wurtzite AlN co-doped with Ca (8.33% of cation sites) and Zr (8.33% of cation sites), single-domain (0001) epitaxial film, -2% biaxial strain, alloy modeled by one Al40Ca4Zr4N48 SQS / PBEsol (remark: the same calculation in r2SCAN+rVV10 missed its lab check) / clamped-film piezoelectric coefficient d33,f along the film normal 4.34 pm/V